Simulation summary

Crystal & Symmetry & Method & Remark & Result \\
\hline
Sr$_{3}$PbMn$_{4}$O$_{10}$ & Pmn2$_{1}$ & r2SCAN+U & - & maximum atomic magnetic moment μ$_{max}$ 3.22 μ_B; saturation magnetization 0.00 T; E(lowest non-FM order) − E(FM) -33 meV per magnetic atom \\
KMnW$_{2}$O$_{8}$ & P$\bar{1}$ & r2SCAN+U & - & maximum atomic magnetic moment μ$_{max}$ 3.32 μ_B; saturation magnetization 0.00 T; E(lowest non-FM order) − E(FM) -6 meV per magnetic atom \\
Sr$_{3}$LaZnRuO$_{8}$ & Amm2 & r2SCAN & the magnetic order is undecided & maximum atomic magnetic moment μ$_{max}$ 1.52 μ_B; saturation magnetization 0.00 T; E(lowest non-FM order) − E(FM) -7 meV per magnetic atom \\
La$_{2}$Cu$_{3}$O$_{6}$ & Cmmm & r2SCAN+U+rVV10 & - & maximum atomic magnetic moment μ$_{max}$ 0.61 μ_B; saturation magnetization 0.00 T; absolute spin polarisation at the Fermi level 0.00 %; E(lowest non-FM order) − E(FM) -83 meV per magnetic atom \\
CuMgF$_{6}$ & P$\bar{1}$ & r2SCAN+rVV10 & - & maximum atomic magnetic moment μ$_{max}$ 0.60 μ_B; saturation magnetization 0.00 T; E(lowest non-FM order) − E(FM) -5 meV per magnetic atom \\
SrMn$_{4}$(PO$_{4}$)$_{6}$ & C2 & r2SCAN+U & - & maximum atomic magnetic moment μ$_{max}$ 2.52 μ_B; saturation magnetization 0.00 T; E(lowest non-FM order) − E(FM) -10 meV per magnetic atom \\
LaGdO3 & Pnma & r2SCAN & the magnetic order is undecided & maximum atomic magnetic moment μ$_{max}$ 6.84 μ_B; saturation magnetization 0.00 T; E(lowest non-FM order) − E(FM) -1 meV per magnetic atom \\
TiTaN$_{2}$ & P6$_{3}$/mmc & r2SCAN & the magnetic order is undecided & maximum atomic magnetic moment μ$_{max}$ 0.28 μ_B; saturation magnetization 0.13 T; absolute spin polarisation at the Fermi level 5 %; E(lowest non-FM order) − E(FM) 2 meV per magnetic atom \\
AgInF6 & R-3 & r2SCAN+rVV10 & - & maximum atomic magnetic moment μ$_{max}$ 0.99 μ_B; saturation magnetization 0.00 T; E(lowest non-FM order) − E(FM) -6 meV per magnetic atom \\
Mn$_{8}$Sb$_{15}$O$_{29}$(AsO$_{4}$) & Pm & r2SCAN+U & - & maximum atomic magnetic moment μ$_{max}$ 4.20 μ_B; saturation magnetization 0.00 T; E(lowest non-FM order) − E(FM) -27 meV per magnetic atom \\
LiSr$_{8}$Cu$_{3}$(AsO$_{4}$)$_{7}$(SO$_{4}$) & Pm & r2SCAN+U & the magnetic order is undecided & maximum atomic magnetic moment μ$_{max}$ 0.71 μ_B; saturation magnetization 0.01 T; E(lowest non-FM order) − E(FM) -7 meV per magnetic atom \\
FeCoGa$_{2}$ & P4/mmm & r2SCAN & - & maximum atomic magnetic moment μ$_{max}$ 2.29 μ_B; saturation magnetization 0.00 T; absolute spin polarisation at the Fermi level 0.00 % \\
CuHf$_{3}$V$_{8}$O$_{24}$ & P$\bar{1}$ & HSE06 & - & maximum atomic magnetic moment μ$_{max}$ 0.73 μ_B; saturation magnetization 0.00 T; E(lowest non-FM order) − E(FM) -14 meV per magnetic atom \\
Al$_{4}$Nb$_{3}$O$_{14}$ & P$\bar{1}$ & r2SCAN & the magnetic order is undecided & maximum atomic magnetic moment μ$_{max}$ 0.68 μ_B; saturation magnetization 0.05 T; E(lowest non-FM order) − E(FM) 0.0 meV per magnetic atom \\
Er4WN4 & I4/m & r2SCAN & 4f moments left out; the magnetic order is undecided & maximum atomic magnetic moment μ$_{max}$ 0.43 μ_B; saturation magnetization 0.00 T; absolute spin polarisation at the Fermi level 0.00 %; E(lowest non-FM order) − E(FM) -3 meV per magnetic atom \\
Th$_{3}$Co$_{3}$Sb$_{4}$ & I$\bar{4}$3d & r2SCAN & - & maximum atomic magnetic moment μ$_{max}$ 1.08 μ_B; saturation magnetization 0.16 T; absolute spin polarisation at the Fermi level 100 % \\